Simulation summary

crystal & space group & system & method & DOS near E_F (about ±0.2 eV) [states/eV per atom] \\
\hline
cubic BiInY6O2 & Fm-3m & +1% axial strain in the [110] direction & AM05 & 0.918 \\